DFT results

Task: estimate the transition-state theory on r²SCAN+rVV10 result for the reaction [C4H9S]* + Ru(tmm)(CO)3 → [C4H9S]Ru(tmm)(CO)2* + CO (Ru(tmm)(CO)3 = tricarbonyl(trimethylenemethane)ruthenium) at a full inhibitor layer of butanethiol (bound by BuSH → C4H9S* + ½ H2; 5.6 per nm²) on TiN(100) (clean surface) (1.78 nm² cell, gas at 10 Pa) (remark: not checked against measurements; from a constrained structure, not a true saddle; the reference layer relaxed to a lower form; with estimated vibrations).
Answer: log10 of the reaction probability per collision (250 °C) -52.5